Calculated properties

According to r2SCAN, harmonic, YSnSi (Cmcm, no. 63) (element: Sn) has a one-dimensional root-mean-square displacement of tin at 298 K from r2SCAN of 0.095 Å.
At the r2SCAN, harmonic level, SnOF2 (C2/c, no. 15) (element: Sn) shows a one-dimensional root-mean-square displacement of tin at 298 K from r2SCAN of 0.075 Å.